{"compound": "Cu3Ge4As7", "space_group": "R3", "method": "a learned potential, quasi-harmonic to first order, on a structure that the potential relaxed and DFT didn't", "mean linear thermal expansion at 300 K by a learned potential [10⁻⁶/K]": 6.4, "mean linear thermal expansion from 300 to 1000 K by a learned potential [10⁻⁶/K]": 6.9, "mean Grüneisen parameter at 300 K by a learned potential": 0.80, "thermal pressure coefficient at 300 K by a learned potential [MPa/K]": 1.45, "thermal expansion along a at 300 K by a learned potential [10⁻⁶/K]": 5.9, "thermal expansion along b at 300 K by a learned potential [10⁻⁶/K]": 5.9}
{"compound": "Ag2BaCu2S3", "space_group": "Cmcm, No. 63", "method": "a learned potential, quasi-harmonic to first order, on a structure that the potential relaxed and DFT didn't", "mean linear thermal expansion at 300 K by a learned potential [10⁻⁶/K]": 19.8, "mean Grüneisen parameter at 300 K by a learned potential": 1.72, "thermal pressure coefficient at 300 K by a learned potential [MPa/K]": 3.43, "thermal expansion along a at 300 K by a learned potential [10⁻⁶/K]": 11.7, "thermal expansion along b at 300 K by a learned potential [10⁻⁶/K]": 26.6, "thermal expansion along c at 300 K by a learned potential [10⁻⁶/K]": 20.9}